Simulation summary

The reaction [C2H4S2]H* + HfCl4 → [C2H4S2]HfCl3* + HCl at a full inhibitor layer of 1,2-ethanedithiol (bound by ethanedithiol → C2H5S2* + ½ H2; 6.1 per nm²) on clean Cu(111) (10 Pa gas pressure, 1.48 nm² cell) was studied in transition-state theory on r2SCAN+rVV10 (remark: not checked against measurements; an unconfirmed saddle; with estimated vibrations), where its Arrhenius activation energy for reaction from the adsorbed state (250 °C) equals 0.87 eV, its log10(A / s⁻¹) for the reaction from the adsorbed state at 250 °C equals 13.1, its log10 of the first-order rate constant for reaction of the adsorbed species, in s⁻¹, at 250 °C equals 4.7, its lg(k_rev/s⁻¹), T = 250 °C equals 10.6 and its log10 of the fraction of impinging molecules that react at 250 °C equals -5.8.
The reaction Hf(NMe2)4 → C8H23HfN4* + H* (by C-H scission; Hf(NMe2)4 = tetrakis(dimethylamido)hafnium) at a full inhibitor layer of phenol (bound by phenol → C6H5O* + ½ H2; 2.7 per nm²) on clean W(110) (10 Pa gas pressure, 1.48 nm² cell) was studied in transition-state theory on optB88-vdW//r2SCAN+rVV10 (remark: not checked against measurements; with estimated vibrations), where its Arrhenius activation energy for reaction from the adsorbed state (250 °C) equals 0.67 eV, its log10 of the first-order rate constant for reaction of the adsorbed species, in s⁻¹, at 250 °C equals 2.0 and its log10 of the fraction of impinging molecules that react at 250 °C equals -6.7.
Within transition-state theory on optB88-vdW//r2SCAN+rVV10, the reaction O-H* + ZnEt2 → O-ZnEt* + C2H6 (ZnEt2 = diethylzinc) at a full inhibitor layer of (dimethylamino)trimethylsilane (bound by SiMe3(NMe2) + H* → SiC3H9* + C2H7N; 2.5 per nm²) on a-HfO2 with a surface OH coverage of 6.7 per nm² (10 Pa gas pressure, 1.19 nm² cell) (remark: not checked against measurements; one patch of a glass that a learned potential made; with estimated vibrations) is found to have an Arrhenius activation energy for reaction from the adsorbed state (250 °C) of 0.57 eV, a log10 of the first-order rate constant for reaction of the adsorbed species, in s⁻¹, at 250 °C of 5.6, a lg(k_rev/s⁻¹), T = 250 °C of -5.1, a log10(k_des/s⁻¹) of the gaseous product at 250 °C of 12.9 and a log10 of the fraction of impinging molecules that react at 250 °C of -5.7.
The reaction Ru(dmbd)(CO)3 → Ru(dmbd)(CO)2* + CO (Ru(dmbd)(CO)3 = tricarbonyl(2,3-dimethylbutadiene)ruthenium) on TiN(111) capped with a complete NH layer in place of the next N layer (10 Pa gas pressure, 0.93 nm² cell) was studied in transition-state theory on r2SCAN+rVV10 (remark: this method missed its lab check on sticking probabilities; the saddle may be that of another motion), where its Arrhenius activation energy for reaction from the adsorbed state (250 °C) equals 1.62 eV, its log10(A / s⁻¹) for the reaction from the adsorbed state at 250 °C equals 14.4, its log10 of the first-order rate constant for reaction of the adsorbed species, in s⁻¹, at 250 °C equals -1.2 and its log10 of the fraction of impinging molecules that react at 250 °C equals -13.9.
Within transition-state theory on r2SCAN+rVV10, the reaction Ru(tmm)(CO)3 → Ru(tmm)(CO)2* + CO (Ru(tmm)(CO)3 = tricarbonyl(trimethylenemethane)ruthenium) at a full inhibitor layer of (dimethylamino)trimethylsilane (bound by SiMe3(NMe2) + H* → SiC3H9* + C2H7N; 2.5 per nm²) on SiO2(101) (α-cristobalite, 4.9 single SiOH/nm²) (10 Pa gas pressure, 1.63 nm² cell) (remark: not checked against measurements; with estimated vibrations) is found to have an Arrhenius activation energy for reaction from the adsorbed state (250 °C) of 2.51 eV, a log10(A / s⁻¹) for the reaction from the adsorbed state at 250 °C of 13.7, a log10 of the first-order rate constant for reaction of the adsorbed species, in s⁻¹, at 250 °C of -10.5, a lg(k_rev/s⁻¹), T = 250 °C of 9.2 and a log10 of the fraction of impinging molecules that react at 250 °C of -24.6.